Calculated properties

lattice diffusion of H in Ir by RPBE (remark: the same calculation in r2SCAN missed its lab check) => ΔE_m, H interstitial 0.31 eV